compound & system & functional & remark & layer-6-to-layer-2 fourfold-site segregation energy, negative if favourable [eV] \\
\hline
GaAs (111)A (clean, 2x2 reconstruction) & neutral Se atom on As's site, lateral cell area of 1.66 nm² & r2SCAN+rVV10 & this method missed its lab check; includes a rearrangement of the surface; may include the trapping of the dopant's carrier & -0.18 \\